crystal & system & method & volume per cation site (at the transition state) [Å³] & calculated band gap (at the transition state) [eV] \\
\hline
polar Pca2₁ Hf$_{0.5}$Zr$_{0.5}$O$_{2}$ with anion-site N at 3.12% and charge-compensating O vacancies at 1.56% of the O sites & Hf$_{16}$Zr$_{16}$O$_{61}$N$_{2}$ SQS (one configuration), (111) film strained biaxially by +2%, collective polarization reversal, anions crossing the cation planes, Pbcm-mediated & r2SCAN+rVV10 & 33.91 & 3.11 \\
cation-codoped polar orthorhombic HfO$_{2}$ containing Mg (3.12% of cation sites) and Ta (6.25% of cation sites) & zero pressure, single Hf$_{29}$Ta$_{2}$MgO$_{64}$ SQS realization, uniform (no nucleation or domain walls) switching through the tetragonal phase & r2SCAN+rVV10 & 33.14 & 4.41 \\